[RPBE] Ru2Al3 (I4/mmm), Ru on Al's site, the 2a Al site: Ru defect site moment along the supercell's total magnetic moment = 1.27 μ_B